First-principles data

According to r2SCAN, interstitial Zn at the perfect screw dislocation in cubic elemental silicon (Fd-3m) (Burgers vector 1/2⟨110⟩, line along ⟨110⟩, core structure: glide set, reconstructed with a double period, one defect per 15.4 Å of line) (remark: not checked against measurements) has a charge transition level ε(+2/+1) in the bulk, relative to the VBM of 0.03 eV and a charge transition level ε(+1/0) in the bulk, relative to the VBM of 0.40 eV.